Simulation summary

When a C atom (in C7H12HfNS; bonded to 3 H and N; one of 2 alike) of the adsorbed product of the step O-Hf(C5H5)(NMe2)2* + H2S → O-Hf(C5H5)(NMe2)(SH)* + HNMe2 (earlier: HfCp(NMe2)3 binds at O-H and loses NMe2 as HNMe2) on α-cristobalite SiO₂(101) surface with 4.9 single silanol groups per nm² (adsorbate coverage of 0.61 per nm²) is calculated with r2SCAN ΔSCF on r2SCAN+rVV10 geometries (remark: its lab check passed, but had no case like this; the product may have lower forms), the core-level C 1s binding energy (from the vacuum level of the adsorbate-free surface, calibrated to one measured line) is 291.04 eV. When gaseous Al(CH3CH(CH2)CH3)Br2 is calculated with PBE0-D3(BJ), the Al-Br distance (centre to ligand) is 2.248 Å, the Al-C distance (centre to ligand) is 1.941 Å, the intrinsic atomic orbital charge on the central Al is 0.91 e and the Bader charge on the central Al is 2.28 e. We ran harmonic transition-state theory on RPBE//rev-vdW-DF2 on the decomposition of chemisorbed or physisorbed AlHI to surface-bound AlI and H on Al/Ir-terminated IrAl(110) and found that its log10 of the backward rate constant in s⁻¹ (300 °C, per site at unit coverages) is 10.9. We ran DFT (r2SCAN) on a Zn atom (bonded to 5 O; 3.45 Å from the defect) at an O vacancy holding one H (charge -1; as H on metal; the missing O was bonded to 2 In and 2 Ga; nearest metals Ga at 1.8 Å, Ga at 2.3 Å, In at 2.5 Å, Zn at 3.4 Å and In at 3.5 Å) in InGaZnO₄ quenched into the amorphous state at 270 K ps⁻¹ (remark: such values missed their lab check; a learned potential made the glass; the structure isn't a minimum in HSE06; it may ionize in a larger cell; metals trap two of the electrons, and in HSE06 such forms are almost never as stable as charge +1; includes a lasting rearrangement of the glass) and found that its quadrupole coupling C_Q of ⁶⁷Zn is 24.3 MHz and its field-gradient asymmetry η is 0.11. We ran HSE06//r2SCAN+rVV10 on an AlN(101̄0) slab with 2.2 HBr per nm² adsorbed on its originally bare surface (surface unit cell of 0.93 nm²) and found that its highest occupied level of the slab's upper half (relative to vacuum) is -7.32 eV and its lowest unoccupied level of the slab's upper half (relative to vacuum) is -2.87 eV. When heavily oxygen-doped GaN (P63mc, 6.25% of the nitrogen replaced, 2.7×10²¹ dopant atoms/cm³) (non-SOC calculation, ordered array of neutral impurities, host at its undoped r2SCAN lattice constants) is calculated with TASK on r2SCAN geometries (remark: the same calculation in HSE06 missed its lab check), the theoretical change in the band gap on doping (between the host-like band edges) is -0.377 eV. When the asymmetric 52.2° grain boundary (3 -4 0)/(2 -11 10) (Σ75) in fcc Cu is calculated with DFT-PBEsol (remark: not checked against measurements; may depend on the cell's size), the grain boundary energy is 0.97 J/m². We ran DFT (r2SCAN) on ZrO₂, tetragonal, S.G. P42/nmc, 6.25% of cation sites occupied by Si (lattice-matched to the polar phase's (001) plane under -3% biaxial strain, own minimum-energy orientation, cation disorder from a single Zr₃₀Si₂O₆₄ SQS) (remark: not checked against measurements; the tetragonal cell is distorted, and is tetragonal only on average) and found that its shortest edge of the pseudocubic cell is 4.908 Å, its middle edge of the pseudocubic cell is 5.168 Å and its longest edge of the pseudocubic cell is 5.293 Å. We ran r2SCAN+rVV10 on the reaction [C4H9S]* + InMe3 → Me* + [C4H9S]InMe2* (InMe3 = trimethylindium) at a full inhibitor layer of butanethiol (bound by BuSH → C4H9S* + ½ H2; 5.9 per nm²), less one molecule per cell, on bare Mo(110) (1.54 nm² cell) (remark: not checked against measurements; from a constrained structure, not a true saddle) and found that its transition-state energy (relative to the separated reactants) is -0.50 eV. When reacted HCl (split into Cl (on Ir) and H (on Ir)) on Ir(111)-(2×2) with 0.25 ML of O in fcc sites (adsorbate coverage of 0.98 per nm²) is calculated with r2SCAN on r2SCAN+rVV10 geometries (remark: other products may be lower), the work function with the adsorbate is 6.05 eV. We ran r2SCAN + T-matrix and Boltzmann transport on the point defect P_B in cubic BAs (1 × 10²⁰ cm⁻³ defects in the +1 charge state, 1 unpaired electron each, excluding scattering by free carriers) (remark: this method missed its lab check on dopants that give free carriers; leaves out scattering by the defect's spin or reorientation; rough, as its electronic state depends on the k-points) and found that its mean phonon-defect scattering rate from the force-constant change alone (1.5 THz) is 4.3 ns⁻¹, its mean phonon-defect scattering rate from the force-constant change alone (2 THz) is 30 ns⁻¹, its mean phonon-defect scattering rate from the force-constant change alone (3 THz) is 210 ns⁻¹, its mean phonon-defect scattering rate from the force-constant change alone (4 THz) is 78 ns⁻¹, its mean phonon-defect scattering rate from the force-constant change alone (6 THz) is 55 ns⁻¹ and its mean phonon-defect scattering rate from the force-constant change alone (8 THz) is 53 ns⁻¹. We ran rev-vdW-DF2 on the NH* + O* -> OH* + N* step on the Rh(211) slab and found that its N-H distance in the transition state (breaking bond) is 1.25 Å, its H-O distance in the transition state (forming bond) is 1.24 Å, its magnitude of the transition state's imaginary frequency (rigid slab) is 1209 cm-1, its net Bader charge on the adsorbate in the transition state is -1.14 e and its zero-point correction to the forward barrier is -0.11 eV. We ran G0W0 from r2SCAN + r2SCAN relaxation energies on the point defect Cuᵢ in orthorhombic Ta₃N₅ (remark: a lower state may be missing; less sure for a partly filled d or f shell; not converged with the cell's size; not checked against measurements) and found that its transition level above valence band (+3/+2) is 0.14 eV and its transition level above valence band (+2/+1) is 0.32 eV. We ran r2SCAN+rVV10 on the reaction SiMe2(C2H4CF3)(NMe2) → C7H15F3NSi* + H* (by C-H scission; SiMe2(C2H4CF3)(NMe2) = (dimethylamino)dimethyl(3,3,3-trifluoropropyl)silane) on clean W(110) surface (1.13 nm² surface unit cell) (remark: not checked against measurements) and found that its reaction energy (from the separated reactants to the adsorbed products, with the surface annealed) is -2.58 eV. We ran PBE0-D3(BJ) on the gas-phase reaction Ti(CH3)2Cp2 → Ti(CH2)Cp2 + CH4 (remark: the same calculation in ωB97M-V missed its lab check on main-group barriers) and found that its activation enthalpy at 298 K (one step) is 122.6 kJ/mol and its activation entropy at 298 K and 1 bar (one step) is -18 J/(mol K). We ran B3LYP-D4/C-PCM on the intermediate in the aqueous cleavage of the Si-Si bond of Si(SiH3)F2-SiH3 (a cluster model of silicon) by HF (4 further explicit waters, etchant at 1 mol/L, associative path; at this point: adduct) and found that its Si-Si distance (bond to the leaving group) is 2.352 Å. When the point defect Pt_Hf in ordered Hf₀.₅Zr₀.₅O₂ (space group Pc) (total spin moment of 0 μB in the -2 charge state and 1 μB in the -3 charge state, with a metastable structure in the -3 charge state) is calculated with HISS (remark: one charge is never the lowest (negative U); such barriers missed their lab check, and real ones can be far lower), the classical capture barrier from the configuration-coordinate curves (electron capture at charge -2) is 0.06 eV and the Marcus capture barrier (electron capture at charge -2) is 0.06 eV. We ran ωB97X-D3(BJ) on gaseous ReO(NMe2)⁻ (doublet, anion of: (dimethylamido)oxorhenium) and found that its Hirshfeld charge on the Re atom is -0.23 e, its Hirshfeld charge on the O atom is -0.45 e, its Hirshfeld charge on the dimethylamido ligand is -0.33 e, its Hirshfeld spin population on the Re atom is 1.01, its Hirshfeld spin population on the O atom is -0.02 and its Hirshfeld spin population on the dimethylamido ligand is 0.01. When thermal ALD of NbSi2 on Si-terminated NbSi2(10-12) from NbF5, then SiH3Cl (doses: 10 Pa for 2 s then 100 Pa for 10 s, with 5 s purges) is calculated with a mean-field microkinetic model on r2SCAN+rVV10//rev-vdW-DF2 (worse than guessing on published processes) (remark: this model missed its lab check; some by-products' volatility is assumed; saturation is unsure, as dense layers rebuild the surface; a dose's limit may be the assumed depth at some temperatures), the lowest temperature of the ALD window (scanned from 50 to 400 °C) is 175 °C and the highest temperature of the ALD window (scanned from 50 to 400 °C) is 400 °C. We ran harmonic transition-state theory on r2SCAN+rVV10//rev-vdW-DF2 on scission of surface-bound CNH₂ into surface-bound NH₂ and a carbon adatom on the Co/Si termination of CoSi(100) (remark: the same calculation in rev-vdW-DF2 missed its lab check on barriers; the slab's lower magnetic state isn't used) and found that its log10 of the forward rate constant in s⁻¹ (200 °C) is -1.1, its log10 of the forward rate constant in s⁻¹ (300 °C) is 1.3 and its log10 of the forward rate constant in s⁻¹ (400 °C) is 3.0. When the gas-phase formation of Zn(SiH₃)(CH₃) and CH₄ from Zn(CH₃)₂ and SiH₄ by silylation is calculated with ωB97X-D3(BJ), the Zn-Si distance (new bond in the first product) is 2.36 Å, the Zn-Si Mayer bond order (new bond in the first product) is 0.93, the Hirshfeld charge on the Zn in the first product is 0.41 e, the H-C distance (new bond in the second product) is 1.10 Å and the H-C Mayer bond order (new bond in the second product) is 1.00. When the dissociation of adsorbed Al(CH₃)₃ into adsorbed Al(CH₃)₂ and CH₃ on Al-terminated RuAl(100) with 22.3 preadsorbed Ru atoms per nm² (1.07 nm² surface supercell) is calculated with RPBE//rev-vdW-DF2 (remark: the program warned about an electronic state; an adsorbed state may be short-lived; it may split as it lands; the layer is metastable; no saddle was found on the path), the energy of the proposed path's top above the adsorbed reactant is 0.11 eV. When a Ga atom (neighbours O at 1.81, 1.84 and 1.85 Å; H at 1.66 Å; nearest metal Zn at 2.98 Å; 1.66 Å from the defect) at an O vacancy holding one H (charge +1; as H on metal; the missing O was bonded to 1 Ga and 2 Zn; nearest metals Ga at 1.8 Å, Zn at 2.0 Å, Zn at 2.5 Å, Zn at 3.5 Å and Zn at 3.7 Å) in amorphous In-Ga-Zn oxide (In:Ga:Zn = 1:1:2) is calculated with HSE06 ΔSCF on r2SCAN geometries (remark: not checked against measurements; a learned potential made the glass; without the cell's charged background, about 0.2 eV higher per unit of positive charge), the core-level Ga 2p binding-energy shift (relative to its element's mean in the defect-free film) is 0.49 eV. We ran r2SCAN+rVV10 on single In atom on freestanding 1H-MoTe₂ monolayer with an Te divacancy formed by removing the top and bottom Te atoms of one column (at the saddle point for penetration through the sheet) (remark: the top is a crossing of two electronic states) and found that its distance from the sheet's mid-plane is 1.04 Å, its Bader charge of In is 0.21 e, its Hirshfeld moment of In is 0.28 μB, its net spin moment is 3 μB, its shortest In-Mo distance is 2.68 Å and its deformation energy of the sheet is 2.52 eV. When the point defect Ni_Hf in m-HfO₂ (charge 0, spin 1, about C1 symmetry, nucleus: Hf with 7 O at 2.04 to 2.25 Å, 3.82 Å from the atom with the most spin) is calculated with r2SCAN on HSE06 geometries (remark: hardly checked against measurements for such a metal; the ground state is unsure; the isotropic part lacks core polarization), the isotropic ¹⁷⁷Hf hyperfine coupling a is -8.29 MHz and the axial ¹⁷⁷Hf hyperfine coupling b (A∥ = a + 2b) is -0.30 MHz. We ran rev-vdW-DF2 on the Sc/Si-terminated ScSi(010) surface with a layer of adsorbed CH (lattice parameters c < a < b) (1.16 nm² surface supercell) (remark: the program warned about an electronic state) and found that its work function (0.9 per nm²) is 3.07 eV, its mean Bader charge per adsorbate (0.9 per nm²) is -1.71 e, its work function (3.4 per nm²) is 3.48 eV, its mean Bader charge per adsorbate (3.4 per nm²) is -1.62 e, its work function (5.2 per nm²) is 3.54 eV and its mean Bader charge per adsorbate (5.2 per nm²) is -1.71 e. When Sr-doped polar orthorhombic Hf₀.₅Zr₀.₅O₂ (Pca2₁) with Sr on 3.12% of cation sites and charge-compensating vacancies on 1.56% of O sites ((111)-oriented film at -2% biaxial strain, single Zr₁₆Hf₁₅SrO₆₃ special quasirandom structure) is calculated with r2SCAN+rVV10, the volume per cation site is 32.99 Å³, the mean polar displacement of the anions from their fluorite sites is 0.294 Å and the mean in-plane stress (positive if tensile) is -8.1 GPa. When a vacancy of Ge next to interstitial F in zinc-blende SiGe (space group F-43m) (an ordered alloy, charge -2, spin 1/2, about Cs symmetry, nucleus: Ge with 4 Si at 2.40 to 2.43 Å, 4.13 Å from the atom with the most spin, mean of 2 alike) is calculated with r2SCAN on HSE06 geometries, the net spin on the atom (in its Voronoi cell) is 0.026 electrons. We ran ωB97X-D3(BJ) on an intermediate in the gas-phase oxidative addition of SiH₄ to RhCl(CO)₂ to give RhH(SiH₃)Cl(CO)₂ (singlet state, old and new bonds both present) and found that its entropy at 298 K and 1 bar relative to the separated reactants is -135.8 J/(mol K) and its total Hirshfeld charge on the first reactant's atoms is 0.02 e. When (1-ethyl-1,4-cyclohexadiene)(ethylbenzene)ruthenium adsorbed on a full inhibitor layer of bis(dimethylamino)dimethylsilane (bound by SiMe2(NMe2)2 → SiC4H12N* + C2H6N*; 1.1 per nm²) on clean (100) surface of TiN (cell footprint 1.78 nm², gas pressure set to 10 Pa) is calculated with transition-state theory on r2SCAN+rVV10 (remark: not checked against measurements; its electronic state is in doubt; with estimated vibrations), the log10 of the equilibrium fractional coverage by the intact molecule, ignoring reactions (250 °C) is -8.2. We ran ωB97M-V//ωB97X-D3(BJ) on the gas-phase dissociative ionization e⁻ + CNMe → CH2NC + H⁺ + 2 e⁻ (parent molecule: methyl isocyanide) and found that its thermochemical threshold energy at 0 K is 17.49 eV. We ran ωB97X-D3(BJ) on the product complex of the gas-phase ligand exchange Ir(acac)(CO)2 + Zn(C2H5)2 → Ir(C2H5)(CO)2 + Zn(C2H5)(acac) (singlet; acac: acetylacetonate) and found that its entropy at 298 K and 1 bar relative to the separated reactants is -170.7 J/(mol K), its Ir-Zn distance (additional bond between the two reactants) is 2.80 Å, its Ir-Zn Mayer bond order (additional bond between the two reactants) is 0.12 and its total Hirshfeld charge on the first reactant's atoms is -0.08 e.